Ba3V2O3S4 (space group P63) was studied in DFT-r2SCAN, where its opposite-spin valence band edge below the VBM equals 0.78 eV and its opposite-spin conduction band edge above the CBM equals 0.52 eV.